Ge4Sn4SeSTe6 (space group I4mm) by DFT-PBEsol (remark: doubtful: the cell and its end members may not have kept one structure) → mixing energy relative to Ge2Sn2STe3 and Ge2Sn2SeTe3 in the P4mm structure 0.597 meV per atom